Calculated properties

| Formula | Symmetry | System | Method | Remark | Result | experimental value |
|---|---|---|---|---|---|---|
| MgAl2TiO6 | P4/mmm | - | DFT-PBEsol | doubtful | average electron effective mass 0.90 m_0 | - |
| Ba2HfPbO6 | P4/mmm | +3% biaxial strain in the (001) plane, other dimensions held | DFT-PBE | - | softest optical mode frequency at q = 0 (negative if unstable) -59.11 cm⁻¹ | - |
| NbRe3 | P2/m | - | DFT-PBEsol | - | ΔHf 0.04 eV atom⁻¹ | - |
| K2TiMoO6 | P4/mmm | 20 GPa | DFT-PBE | - | volume per atom 11.2 Å³ per atom | - |
| YSeH | P-6m2 | -2.4% uniaxial strain along [11-20] | DFT-PBEsol | - | strain energy 5.326 meV/atom; uniaxial tensile stress (negative in compression) -4.235 GPa | - |
| Mg2GeSiN4 | I-4 | 10 GPa | WC | - | theoretical smallest valence-to-conduction band gap at the same k-point 3.523 eV | - |
| cubic GaN | - | - | GW (G₀W₀@PBE) | - | theoretical smallest valence-to-conduction band gap at the same k-point 2.623 eV | band gap 3.27 eV (zinc-blende, approximate value) |
| Pb2NbSnO6 | P4/mmm | - | optB86b-vdW | - | theoretical band gap 0.00 eV | - |